When a 2D form of PtS2 (P-3m1, trigonal) (1 layer) is calculated with rSCAN (remark: doubtful: it includes the strain energy of another functional's geometry), the formation energy per atom is -0.44 eV atom⁻¹. When Ta2PdS6 (C2/m, monoclinic) is calculated with PBE+D3(BJ), the formation energy per atom is -0.95 eV atom⁻¹. We ran MACE-MPA-0 (machine-learned potential) on Pt3Zn2Ni (C2/m, monoclinic) and found that its formation energy per atom is -0.40 eV atom⁻¹. We ran GGA-PBEsol on Ca3Hf3Sn2C2 (P-4m2, tetragonal) and found that its formation energy per atom is -0.37 eV atom⁻¹.